Simulation summary

| crystal | symmetry | system | method | remark | result |
|---|---|---|---|---|---|
| aminated monoclinic HfO2(001), with 3.8 bridging NH2 and 3.8 bridging OH per nm² | - | surface Hf atom (bonded to 5 O and N, and to F of the adsorbate; 1.2 Å below the adsorbate-free surface's top heavy atom) beside reacted HF (split into F (on Hf) and H (on N)), coverage 0.95 per nm² | HSE06 ΔSCF on r²SCAN+rVV10 geometries | its lab check passed, but had no case like this; the surface is metastable, as it has a lower form; its calibration, in a metal, may not carry over; other products may be lower; less sure for a transition metal in a compound | Hf 4f7/2 core ionization energy (relative to the vacuum level of the surface with no adsorbate, calibrated using one experimental peak) 20.85 eV |
| ordered Hf0.5Zr0.5O2 | Pc, No. 7 | W on the Hf site paired with F on the O site (W_Hf–F_O), polar orthorhombic phase, Hf and Zr in alternate (001) planes, charge -1, spin 1, on the O site with 2 Hf and 1 Zr at a mean 2.11 Å, about C1 symmetry, nucleus: W with 5 O at 2.05 to 2.25 Å, 1 F at 2.32 Å and 1 Zr at 2.81 Å, part of the defect and with the most spin | PBEsol on HSE06 geometries | - | ∫(ρ↑ − ρ↓) dV over the atom's Voronoi cell 1.380 electrons |